Simulation summary

Formula; Theory; Remark; Result
RhSi(110) (FeSi structure)–Sn(100) interface; r²SCAN+rVV10; -; "work of interfacial separation per unit area 1.52 J m⁻²; adhesion work (no more than twice the surface energy of the metal) 1.19 J m⁻²; contact angle 0 °; interfacial distance 1.82 Å"
orthorhombic NiSi(001)/trigonal Cs2PtC2(10-10) Schottky contact; r²SCAN+rVV10 with HSE06 band edges; this method failed a lab check: a barrier's change between two metals on one substrate; "Schottky barrier Φ_n 1.22 eV; Schottky barrier Φ_p 0.30 eV"
ScNi2/AlGaN2(000-1); r²SCAN with HSE06 band edges; this method failed its lab check; "Schottky barrier Φ_n 1.40 eV; Schottky barrier Φ_p 2.78 eV"
Si0.9B0.1O1.95/3C-SiC interface; r²SCAN with hybrid band edges; "a learned potential made the glass; this method failed its lab check"; "conduction-band offset (Si0.9B0.1O1.95 minus 3C-SiC) 3.853 eV; valence-band offset (3C-SiC minus Si0.9B0.1O1.95) 3.946 eV"
TiSb2/GaN(0001); r²SCAN with HSE06 band edges; this method failed its lab check; "Schottky barrier Φ_n 0.64 eV; Schottky barrier Φ_p 2.51 eV"
CoGa on AlAs(001); r2SCAN meta-GGA; -; interfacial energy γ 1.10 J m⁻²
Tl/N-terminated diamond(111); r2SCAN meta-GGA; -; interfacial energy γ 3.26 J m⁻²
film of cubic TiW(110) [bcc (110)] on cubic HfO2(110); r²SCAN+rVV10; this method failed a lab check: work of separation; interface separation energy 2.21 J m⁻²
AlAs0.0625P0.9375/Al0.5625Ga0.4375P interface (substrate: AlAs0.0625P0.9375(001)); HSE06+SOC; -; "conduction-band offset (Al0.5625Ga0.4375P minus AlAs0.0625P0.9375) 0.214 eV; valence-band offset (AlAs0.0625P0.9375 minus Al0.5625Ga0.4375P) -0.232 eV; calculated energy gap of AlAs0.0625P0.9375 2.207 eV; calculated energy gap of Al0.5625Ga0.4375P 2.188 eV"
Ag(001) on VN(110) (rock salt structure); r²SCAN+rVV10; -; "work of interfacial separation per unit area 1.98 J m⁻²; adhesion work (no more than twice the surface energy of the metal) 1.98 J m⁻²; contact angle 58 °; interfacial distance 2.21 Å"
P213 CoSi(110) on P-43n Ag3PO4(110); r²SCAN+rVV10; -; "minimum interfacial distance 1.73 Å; interface dipole (ID) 0.30 eV"
film of hexagonal MnTe(10-10) on hexagonal GdInO3(10-10); r²SCAN+rVV10 with HSE06 band edges; 4f levels left out; "valence-band offset (MnTe minus GdInO3) 0.90 eV; conduction-band offset (MnTe minus GdInO3) -1.57 eV"